First-principles data

a-InGaZnO (In:Ga:Zn = 1:1:2), O atom (bonded to 2 In and 1 Ga; 3.17 Å from the defect) at an O vacancy (charge 0; the missing O was bonded to 1 In, 1 Ga and 2 Zn; nearest metals Zn at 1.8 Å, Ga at 2.1 Å, In at 2.5 Å, Zn at 2.6 Å and Zn at 2.9 Å); DFT-r2SCAN (remark: such values missed their lab check; a learned potential made the glass); ¹⁷O C_Q 3.64 MHz; quadrupolar asymmetry parameter ηQ 0.62
amorphous indium zinc oxide with an atomic In:Zn ratio of 2:1, O atom (bonded to 1 In and 3 Zn; 2.92 Å from the defect) at an O vacancy holding one H (charge +1; as H on metal; the missing O was bonded to 2 In and 2 Zn; nearest metals In at 2.1 Å, Zn at 2.2 Å, Zn at 2.6 Å, In at 2.6 Å and Zn at 3.3 Å); DFT-r2SCAN (remark: such values missed their lab check; a learned potential made the glass); ¹⁷O C_Q -1.68 MHz; quadrupolar asymmetry parameter ηQ 0.59